Simulation summary

crystal	symmetry	system	functional	remark	result
Zr4Mg5	I4/mmm	-	HSE	-	density of states within about 0.4 eV of the Fermi level 0.552 states/eV per atom; shear modulus (Hill average) 36.85 GPa; Young's modulus (Hill average) 92.04 GPa; elastic constant C11 116.7 GPa; elastic constant C12 9.72 GPa; elastic constant C13 53.92 GPa
Ta2S	P4/nmm	sheet, 1 layer	HSE06+D3(BJ)	doubtful: it includes the strain energy of another functional's geometry	formation energy -0.58 eV per atom
ZnHf3O	Cmcm	(110) surface plane, 9.6 Å film	vdW-DF3-opt1	-	work function 3.92 eV
PdS	P-3m1	under +2% of biaxial strain in the (0001) plane	GGA-PBEsol	-	lattice constant a 3.658 Å; lattice constant c 5.534 Å
Al5InAs6	C2	cadmium incorporated on the indium sublattice, 1 in 4	PBEsol+D3	doubtful: it includes the strain energy of another functional's geometry	substitution energy 0.93 eV
Hg4Se3Te	Pmn2_1	neutral vacancy on the mercury sublattice (site 1 of 3), 32-atom cell	HSE	-	largest spin moment on one atom 0.122 μB
Ga15SeN16	R3m	-	HSE	-	lattice constant a 12.83 Å; lattice constant c 7.833 Å
CoNb	Pmma	-	r²SCAN	-	volume 13.9 Å³ per atom
Y8Si3Te4Se	R-3m	-	r²SCAN+SOC	-	density of states within about 0.4 eV of the Fermi level 0.275 states/eV per atom
GaIn4As4Sb	Imm2	(100) surface plane, 8.6 Å film	HSE	-	ionization energy 5.04 eV
FeMnCaGe2	I-4m2	(100) surface plane, 7.7 Å film	DFT-LDA	doubtful: it includes the strain energy of another functional's geometry	surface energy 1.72 J/m²
TiPtNiZn	I-4m2	(100) surface, 3.8 Å film	r²SCAN+rVV10	doubtful	density of states within about 0.2 eV of the Fermi level 0.417 states/eV per atom